OH-terminated m-ZrO2(001) (7.5 bridging OH nm⁻²), Cl atom (in AlCl2; bonded to Al) of the adsorbed product of the step O-H* + AlCl3 → O-AlCl2* + HCl, adsorbate coverage of 0.93 per nm² | HSE06 ΔSCF on r²SCAN+rVV10 geometries (remark: not checked against measurements; the product may have lower forms) | ΔBE(Cl 2p3/2) vs. Cl bonded to Al in AlCl3(g) -3.01 eV
hydrogen-passivated Si(100)-2×1 surface with a single H on every dimer atom, Cl atom (in Cl4HMo; bonded to Mo; 2.3 Å above the adsorbate-free surface's top heavy atom; one of 3 alike) of reacted MoOCl4 (split into Cl4Mo (on H) and O (on Si)), adsorbate coverage of 0.85 per nm² | PBEsol ΔSCF on r²SCAN+rVV10 geometries (remark: not checked against measurements; other products may be lower) | ΔBE(Cl 2p3/2) vs. Cl bonded to Mo in MoOCl4(g) -2.07 eV
hydroxylated (-111) facet of m-HfO2 bearing 2.3 terminal and 2.3 bridging OH groups plus 2.3 adsorbed H2O per nm², Cl atom (in Cl3Si; bonded to Si) of reacted SiCl4 (split into Cl3Si (on Hf and O) and Cl (with no bond to the surface)), adsorbate coverage of 0.76 per nm² | r²SCAN ΔSCF on r²SCAN+rVV10 geometries (remark: not checked against measurements; other products may be lower) | ΔBE(Cl 2p3/2) vs. Cl bonded to Si in SiCl4(g) -3.58 eV | Cl 2p3/2 CLS in the initial-state approximation, relative to Cl bonded to Si in isolated SiCl4 molecules -2.36 eV | final-state component ΔE_final of the Cl 2p3/2 shift from Cl bonded to Si in SiCl4 gas -1.22 eV